DFT results

Task: estimate the r²SCAN on HSE06 geometries result for a defect pair of Sb substituting for Sn and Zn substituting for Sn in cassiterite (tin dioxide) (charge 0, spin 1/2, about Cs symmetry, nucleus: Sn with 6 O at 2.00 to 2.13 Å, 2.13 Å from the atom with the most spin) (remark: the isotropic part lacks core polarization).
Answer: isotropic ¹¹⁹Sn hyperfine coupling constant A_iso 154 MHz and anisotropic ¹¹⁹Sn hyperfine coupling constant b (A∥ = a + 2b) 5.29 MHz